Calculations on Co incorporated on the Pt sublattice (Co_Pt) in ZrPtGe [#216] (1-in-8 replacement) with DFT-PBEsol yield a cell length a of 6.098 Å, an avg. dopant–NN distance (8 neighbors) of 2.541 Å and a lattice volume change on a per-atom basis of -1.711 %.

Calculations on ordered In0.5Al0.5N(010) surface [#26] (17.4 Å thick film) with DFT-PBE yield a surface energy of 1.45 J/m².

Calculations on a freestanding sheet of ZrPtS2Se2 [#6] (2 layers thick) with r²SCAN+D3(BJ) yield a ⟨dNN⟩ of 2.468 Å, a vertical distance between the top and bottom atoms of 9.178 Å and an average spacing between neighboring layers of 5.976 Å.

Calculations on In incorporated on the Mo sublattice (In_Mo) (site 3 of 4) in ordered MoS1.75Se0.25 [#156] (1-in-16 replacement) with PBE+D3(BJ) yield a cell length a of 3.181 Å, a c-axis lattice parameter of 24.32 Å, an avg. dopant–NN distance (6 neighbors) of 2.613 Å and a lattice volume change on a per-atom basis of 1.233 %.